1. rhombohedral ZnGeO₃ (zinc metagermanate) (space group R3̄c): PBEsol bulk modulus 122 GPa
2. rhombohedral HfSeH₂ (space group R3m), biaxial ε∥ = -2.25%, (0001) plane: rev-vdW-DF2 wavenumber of the lowest-lying optical phonon at the Brillouin zone centre (negative if imaginary) 171.4 cm⁻¹
3. 2H delafossite copper(I) aluminate, biaxial ε∥ = -2%, (112̄0) plane: PET-OMat-S (machine-learned potential) strain energy per atom 11.74 meV atom⁻¹, mean biaxial stress (tension positive) -9.519 GPa
4. orthorhombic Zn₄ScMg (space group Pmmm): SOGGA11 formation energy -0.25 eV per atom
5. rhombohedral GaW₂C (space group R3m): optB86b-vdW formation energy 0.06 eV per atom
6. orthorhombic CuAuAgSbTe₄ (space group P222): PBEsol mean density of states in a window of roughly ±0.2 eV centred on EF 0.580 states/eV per atom, G_VRH 21.35 GPa, Hill-averaged Young's modulus 56.22 GPa, νH 0.317, polycrystalline P-wave velocity 3.141 km/s, speed of sound (shear waves, polycrystal) 1.626 km/s
7. Ga3AlP3Sb (space group Amm2): HSE06 bulk modulus 77 GPa
8. SrCaAuSb (space group F-43m): LDA wavenumber of the lowest-lying optical phonon at the Brillouin zone centre (negative if imaginary) 44.17 cm⁻¹
9. chalcopyrite ZnSiSb₂: HISS calculated band gap 1.47 eV
10. tetragonal Na₄OBrI (space group I4mm): LDA hole conductivity effective mass (directional harmonic mean) 1.744 m₀
11. triclinic CuLu₃O₆ (space group P1̄): r2SCAN calculated minimum direct energy gap 1.055 eV
12. trigonal SnZr₂Pb₃O₉ (space group P3m1): mBEEF (remark: doubtful: it includes the strain energy of another functional's geometry) formation energy -2.33 eV per atom
13. hexagonal W₂P₃ (space group P6̄m2): GW (G₀W₀@PBEsol) calculated band gap 0.00 eV
14. tetragonal Ga₂ZnMgSr (space group I4̄m2), at 4 GPa: r²SCAN+D3(BJ) mean density of states in a window of roughly ±0.2 eV centred on EF 0.369 states/eV per atom
15. tetragonal AlInSb₂ (space group P4̄m2), biaxial ε∥ = -1.6%, (001) plane: r2SCAN calculated band gap 0.94 eV
16. monoclinic AlCuSeS (space group Pm): optB88-vdW (remark: doubtful) hole conductivity effective mass (directional harmonic mean) 0.991 m₀